DFT results

With DFT-r2SCAN, we obtain for the Sn_Hf–Hᵢ complex in monoclinic HfO₂ (C1 geometry, q = -1) a mean separation of the defect's hydrogen atom from 2 neighbouring hafnium atoms of 2.026 Å and a total magnetic moment (spin contribution) of 0 μ_B.